Computed values

| formula | symmetry | case | theory | calculated minimum direct energy gap [eV] |
|---|---|---|---|---|
| Ge3Si3N8 | P-6 | +1.6% biaxial strain in the (0001) plane | HSE06@PBE | 4.374 |